Computed values

An In–Cu defect pair (In_Hf–Cu_i) in monoclinic hafnia (charge -1, spin 1/2, about C1 symmetry, nucleus: Cu with 3 O at 1.96 to 2.27 Å, 1 In at 2.58 Å and 3 Hf at 2.58 to 2.76 Å, part of the defect and with the most spin) was studied in HSE (remark: transition-metal guests' couplings missed their lab check; this charge is never the stable one), where its isotropic ⁶³Cu HFCC equals 2038 MHz and its anisotropic part (A∥ − A_iso)/2 of the ⁶³Cu hyperfine interaction equals 44.1 MHz.